Computed values

When the reaction NH2* + O* → NH* + OH* on Al/Ru-terminated RuAl(110) is calculated with r2SCAN+rVV10//rev-vdW-DF2 (remark: not checked against measurements; the slab's lower magnetic state isn't used), the reaction energy at infinite separation of the adsorbed species is 0.10 eV.
We ran PBEsol with spin-orbit coupling on 2D NbOCl2 (monolayer, NbOI2 prototype) (uniaxially strained by -2% along the M–O chains, halogen-bridged direction fixed, relaxation started from a polar structure) (remark: not checked against measurements; it has no polar well) and found that its calculated E_gap is 0.68 eV.
We ran LAK on r2SCAN geometries on an O atom (bonded to 3 Ga; to 4 Ga without the defect; 1.80 Å from the defect) at an O vacancy (charge +2; the missing O was bonded to 4 Ga; nearest metals Ga at 2.0 Å, Ga at 2.1 Å, Ga at 2.5 Å, Ga at 2.7 Å and Ga at 3.1 Å) in amorphous Ga2O3 (remark: such values missed their lab check; a learned potential made the glass; the sign means little, as η is near 1) and found that its NQCC C_Q for ¹⁷O is 3.43 MHz.
We ran PBEsol with a finer k-mesh on r2SCAN+rVV10 geometries on (001)-oriented polar orthorhombic ZrO2 (space group Pca2_1) between short-circuited (110)-oriented molybdenum electrodes (8 cation planes thick, bcc Mo strained to fit the film, abrupt single-domain model, polarization counted from cubic fluorite, with 1/2 F added for each outermost cation at its top interface) (remark: not checked against measurements) and found that its energy difference between polarization states (up minus down) is -0.12 J m-2.
We ran optB88-vdW//rev-vdW-DF2 on NO on Ru(0001) with 5.9 preadsorbed CH3 per nm² (cell cross-section 1.02 nm^2) (remark: the same calculation in rev-vdW-DF2 missed its lab check on clean surfaces) and found that its adsorption energy (negative values indicate binding) is -2.85 eV and its coverage-induced change in adsorption energy from the clean surface (positive if weaker) is -0.05 eV.
When the aqueous Si(GeH3)(OH)F-GeH3 + HF2⁻ reaction (Si–Ge cleavage, SiGe cluster model) (3 extra explicit H2O, [etchant] = 1 M, associative pathway) is calculated with ωB97M-V/SMD//B3LYP-D4 (remark: this method missed its lab check; the vibrations don't confirm a saddle), the electronic energy of the silicon–germanium bond cleavage transition state (TS2) referenced to the infinitely separated reactants is -24.7 kJ/mol.
When a 2-atom Bi cluster on hydroxylated α-Al2O3(0001), with 15.3 bridging OH per nm² (lowest flat-lying form) is calculated with r2SCAN+rVV10 (remark: the flat form isn't level), the shortest Bi-Bi distance in the cluster is 2.66 Å, the nearest-neighbor distance to a surface O atom is 2.66 Å, the q_B(cluster) is 0.04 e, the cluster net spin magnetic moment from Hirshfeld analysis is 0.0 μ_B and the E_adh, frozen free-cluster reference (positive = bound) is 0.62 eV.
We ran optB86b-vdW on r2SCAN geometries on Sc migration by the vacancy mechanism in TaN (space group P-6m2) (on Ta's site, paired with a vacancy of Ta) (remark: not checked against measurements; activation energies built on it missed their lab check) and found that its migration barrier within the (001) plane is 3.79 eV, its upper bound on the 3D migration barrier is 4.11 eV and its energy of the highest solute–vacancy exchange transition state above the lowest-energy solute–vacancy pair is 2.07 eV.
When gaseous AlMe(hfac) (name: (hexafluoroacetylacetonato)(methyl)aluminium) is calculated with binary-encounter-Bethe (BEB) theory on G0W0 levels//ωB97X-D3(BJ) (remark: this method missed its lab check), the maximum total ionisation cross section by electron impact is 23.8 Å².
When the recoil ejection of SiBr from the surface of Si(100)-(2×1), with one H on each dimer atom, then modified (H replaced by Br: 6.8 per nm²) (kick along the outward normal to the group SiBr as a whole, which has 3 Si-Si bonds to the surface and whose Si lies 2.10 Å below the highest atom, 1.18 nm² cell at 0 K) is calculated with r2SCAN molecular dynamics (remark: this method missed its lab check on differences between elements' cohesive energies; a weaker kick already tears the group apart; the threshold for a recoil of one of its atoms alone could be quite different), the energy threshold for recoil-induced ejection (E_thr) is 16.0 eV and the ratio of the recoil energy threshold to the removal energy with atoms held fixed is 2.60.
When the reaction H2S(g) → S(surface) + H2(g) on S-covered TiN(100) at a coverage of 1.4 S atoms/nm², starting from the clean surface (0.71 nm^2 surface supercell) is calculated with rev-vdW-DF2//r2SCAN+rVV10 (remark: not checked against measurements; a rebuilt layer, which a real surface needn't reach), the cumulative average reaction energy up to this coverage, starting from zero is -0.73 eV.
When the reaction O-Ti(OMe)3* + H2O → O-Ti(OH)(OMe)2* + MeOH (co-reactant's ligand exchange; following O-H* + Ti(OMe)4 → O-Ti(OMe)3* + MeOH; the grafted Ti is bonded to one O and one OH of the surface) on hydroxylated anatase TiO2(001), with 4.7 terminal OH per nm² (1.28 nm² cell) is calculated with ωB97M-V//r2SCAN+rVV10 (remark: r2SCAN+rVV10 missed its lab check on barriers; a higher saddle may lie on the way; the barrier may be largely the molecule's release from another site; the saddle covers only a later part of the step; the saddle covers only part of the step), the reverse reaction barrier relative to the adsorbed product state is 0.04 eV.
We ran HISS on a pair made of a Sn atom occupying a Si lattice site and a S atom occupying an O lattice site (SnSi–SO) in alpha-quartz O2Si (N↑ − N↓ equivalent to 1 μB at q = +1 and 0 μB at q = 0) (remark: such values missed their lab check) and found that its Franck–Condon shift d_FC in charge state +1, from the geometry of charge state 0 is 1.13 eV, its S (q = +1, from the q = 0 geometry) is 49, its effective phonon energy at charge +1, +1/0 configuration coordinate is 17 meV, its Franck–Condon shift d_FC in charge state 0, from the geometry of charge state +1 is 1.29 eV, its S (q = 0, from the q = +1 geometry) is 47 and its effective phonon energy at charge 0, +1/0 configuration coordinate is 22 meV.
When a pair made of a Sc atom occupying a Ga lattice site and a Mn atom occupying a Ga lattice site (ScGa–MnGa) in GaN (charge -1, spin 5/2, about Cs symmetry, nucleus: Sc with 4 N at 2.02 to 2.07 Å, part of the defect, 3.2 Å from the atom with the most spin) is calculated with PBEsol on HSE06 geometries, the integrated spin magnetization in the atom's Voronoi volume is 0.038 electrons.
We ran RPBE on r2SCAN geometries on Ge on V's site in VN (space group P-6m2) (rich limits set by the pure elements or spontaneous vacancies, ignoring other compounds) (remark: not checked against measurements) and found that its Ge impurity formation energy in the V-rich limit, referenced to bulk Ge is 5.36 eV and its Ge impurity formation energy in the N-rich limit, referenced to bulk Ge is 3.42 eV.
We ran r2SCAN on HSE06 geometries on a pair made of N on the B site and B on the N site (NB–BN) in h-BN (space group P63/mmc, hexagonal) (at the measured lattice, charge -1, spin 1/2, about C1 symmetry, nucleus: B with 3 N at 1.38 to 1.45 Å, 2.49 Å from the atom with the most spin) (remark: this charge is never the stable one) and found that its ¹¹B quadrupolar coupling constant C_Q is 3.65 MHz and its integrated spin magnetization in the atom's Voronoi volume is 0.037 electrons.